Calculated properties

Compound & Symmetry & Case & Theory & Remark & Result \\
\hline
In2GaAs3 & Imm2 & - & r²SCAN & - & volume 26.5 Å³ per atom \\
Ag2Se & Fm-3m & +2.4% biaxial strain in the (001) plane, other dimensions held & PET-OMAD-S (machine-learned potential) & without LO-TO splitting & top optical phonon 65 cm⁻¹ \\
KCuVN2 & P-4m2 & +2% uniaxial strain along [110] & GGA-PBEsol & - & density of states within about 0.2 eV of the Fermi level 0.387 states/eV per atom; spin polarisation near the Fermi level 54.56 %; largest spin moment on one atom 0.902 μB; energy relative to the unstrained cell 3.653 meV/atom; uniaxial stress, positive in tension 4.192 GPa \\
SnMoS4 & P-6m2 & on the lattice of SnMoSe4 & HSE & - & computed band gap 0.00 eV \\
CsBa2AsCl2 & P-6m2 & +2.25% uniaxial strain along [11-20] & vdW-DF-C09 & - & lowest optical phonon at the zone centre (negative if imaginary) 38.93 cm⁻¹ \\
TiSn3S5Se3 & Pm & - & r2SCANh & doubtful: the step to a band edge, which was taken from another method's bands, may not hold here & computed smallest direct gap 0.888 eV \\
Ru2PtNi & P4/mmm & - & SevenNet-l3i5 (machine-learned potential) & - & elastic constant C44 95.79 GPa; Poisson's ratio (Hill average) 0.364; longitudinal speed of sound in a polycrystal 4.830 km/s; transverse speed of sound in a polycrystal 2.235 km/s; elastic Debye temperature 313.3 K \\
Nb3AsP2 & Cm & Cm order with 42% unlike pairs & SevenNet-0 (machine-learned potential) & - & volume 16.9 Å³ per atom \\